Calculated properties

With r2SCAN ΔSCF on r2SCAN+rVV10 geometries, we obtain for a surface Ir atom (bonded to 9 Ir, and to N of the adsorbate; 1.1 Å below the adsorbate-free surface's top heavy atom) beside reacted SiH(NMe2)3 (rearranged) on Ir(111), with a quarter layer of O in fcc hollows (2×2) (coverage 0.98 per nm²) (remark: its lab check passed, but had no case like this; other products may be lower) an Ir 4f7/2 core-electron binding energy (CEBE) from E_F on a scale anchored to one measured line of 60.65 eV, an E_B(Ir 4f7/2) − E_B(substrate Ir 4f7/2) of -0.16 eV, an Ir 4f7/2 CLS in the initial-state approximation, relative to the substrate peak of -0.20 eV and a final-state contribution to the Ir 4f7/2 core-level shift relative to the substrate peak of 0.04 eV.